Calculated properties

Compound & System & Method & Remark & Nuclear quadrupole coupling constant C_Q of ²H [MHz] & Quadrupole asymmetry parameter η \\
\hline
InGaZnO$_4$ in the amorphous state & H atom (neighbours Zn at 1.63 Å (which has 3 O), Ga at 1.84 Å (5 O); nearest O at 2.55 and 2.57 Å) at an O vacancy holding two H (charge 0; as two H on metals; the missing O was bonded to 1 In, 1 Ga and 1 Zn; nearest metals Ga at 1.8 Å, Zn at 2.2 Å, In at 2.3 Å, Zn at 2.8 Å and Ga at 3.6 Å) & HSE06 on r2SCAN geometries & such values missed their lab check, which had only other elements; a learned potential made the glass; includes a lasting rearrangement of the glass & 0.062 & 0.42 \\